First-principles data

## bare Ru(0001), reaction TiI4 → TiI3* + I* at a full inhibitor layer of aniline (bound by aniline → C6H6N* + ½ H2; 1.9 per nm²), 1.57 nm² cell
optB88-vdW//r2SCAN+rVV10 results
remark: not checked against measurements; from a constrained structure, not a true saddle; other bonds change too; the inhibitors move aside, over an unknown barrier
transition-state energy (relative to the separated reactants): -4.21 eV

## amorphous SiO<sub>2</sub> with 4.1×10¹⁴ OH/cm², reaction O-[C3H9Si]* + NiCp2 → O-Ni(C5H5)* + [C3H9Si]C5H5 (NiCp2 = bis(cyclopentadienyl)nickel) at a full inhibitor layer of (dimethylamino)trimethylsilane (bound by SiMe3(NMe2) + H* → SiC3H9* + C2H7N; 2.8 per nm²), A = 1.45 nm² per cell
optB88-vdW//r2SCAN+rVV10 results
remark: not checked against measurements; one patch of a glass that a learned potential made; the slab has a lower form
transition-state energy (relative to the separated reactants): 2.51 eV
activation barrier (from the adsorbed state): 3.26 eV
reaction energy (from the separated reactants to the separated products): 1.77 eV

## clean (111) surface of copper, reaction Ru(EtCp)(NC4H4) → C11H12NRu* + H* (by C-H scission; Ru(EtCp)(NC4H4) = (ethylcyclopentadienyl)(pyrrolyl)ruthenium) at a full inhibitor layer of butanethiol (bound by BuSH → C4H9S* + ½ H2; 6.1 per nm²), less one molecule per cell,, A = 1.48 nm² per cell
optB88-vdW//r2SCAN+rVV10 results
remark: not checked against measurements
transition-state energy (relative to the separated reactants): 2.38 eV
activation barrier (from the adsorbed state): 3.24 eV
shift of the transition-state energy by the inhibitor (inhibited less uninhibited surface, each at its best site): 1.93 eV
reaction energy (from the separated reactants to the adsorbed products): 1.85 eV

## clean (110) surface of tungsten, reaction [C4H9S]* + Ta(NMe2)5 → NMe2* + [C4H9S]Ta(NMe2)4 (Ta(NMe2)5 = pentakis(dimethylamido)tantalum) at a full inhibitor layer of butanethiol (bound by BuSH → C4H9S* + ½ H2; 6.1 per nm²), less one molecule per cell,, A = 1.48 nm² per cell
rev-vdW-DF2//r2SCAN+rVV10 results
remark: not checked against measurements; an inhibitor lifts off the surface, over an unknown barrier; from a constrained structure, not a true saddle; the reference layer relaxed to a lower form
transition-state energy (relative to the separated reactants): 8.17 eV
activation barrier (from the adsorbed state): 8.75 eV

## clean (100)-oriented TiN surface, reaction MoCl5 → MoCl4* + Cl* at a full inhibitor layer of acetone (bound by acetone → C3H5O* + ½ H2; 3.4 per nm²), A = 1.78 nm² per cell
optB88-vdW//r2SCAN+rVV10 results
remark: not checked against measurements; from a constrained structure, not a true saddle
transition-state energy (relative to the separated reactants): -2.79 eV
shift of the transition-state energy by the inhibitor (inhibited less uninhibited surface, each at its best site): 2.27 eV

## amorphous HfO2 with 6.7 OH per nm², reaction O-H* + Hf(NMe2)4 → O-Hf(NMe2)3* + HNMe2 (Hf(NMe2)4 = tetrakis(dimethylamido)hafnium) at a full inhibitor layer of FC6H4NH2 (bound by FC6H4NH2 + OH* → C6H5NF* + H2O; 3.3 per nm²), less one molecule per cell,, 1.19 nm² cell
ωB97M-V//r2SCAN+rVV10 results
remark: not checked against measurements; one patch of a glass that a learned potential made
transition-state energy (relative to the separated reactants): -0.57 eV
activation barrier (from the adsorbed state): 0.74 eV
shift of the transition-state energy by the inhibitor (inhibited less uninhibited surface, each at its best site): 1.56 eV
reaction energy (from the separated reactants to the adsorbed products): -1.80 eV
reaction energy (from the separated reactants to the separated products): -1.57 eV

## clean (110) surface of molybdenum, reaction MoF6 → MoF5* + F* at a full inhibitor layer of acetylacetone (enol) (bound by Hacac → C5H7O2* + ½ H2; 3.3 per nm²), A = 1.54 nm² per cell
optB88-vdW//r2SCAN+rVV10 results
remark: not checked against measurements
transition-state energy (relative to the separated reactants): 0.22 eV
shift of the transition-state energy by the inhibitor (inhibited less uninhibited surface, each at its best site): 2.96 eV

## wz-CoO(0001) with 5.7 bridging OH nm⁻², as a model of the native oxide on cobalt, reaction [C4H9O3P]* + HfCl4 → Cl* + [C4H9O3P]HfCl3* at a full inhibitor layer of butylphosphonic acid (bound by BuPO3H2 → PC4H10O3* + H*; 2.8 per nm²), less one molecule per cell,, A = 1.40 nm² per cell
r2SCAN+rVV10 results
remark: not checked against measurements; from a constrained structure, not a true saddle
transition-state energy (relative to the separated reactants): -2.09 eV
activation barrier (from the adsorbed state): 0.99 eV

## bare (001) face of TiSi<sub>2</sub> in the C54 structure (Strukturbericht notation), reaction Hf(NMe2)4 → Hf(NMe2)3* + NMe2* (Hf(NMe2)4 = tetrakis(dimethylamido)hafnium) at a full inhibitor layer of butylphosphonic acid (bound by BuPO3H2 → PC4H10O3* + H*; 3.8 per nm²), A = 1.57 nm² per cell
r2SCAN+rVV10 results
remark: not checked against measurements; from a constrained structure, not a true saddle; the slab has a lower form; the top may be a constrained point on the way into the layer
transition-state energy (relative to the separated reactants): 1.10 eV
activation barrier (from the adsorbed state): 1.95 eV
shift of the transition-state energy by the inhibitor (inhibited less uninhibited surface, each at its best site): 3.92 eV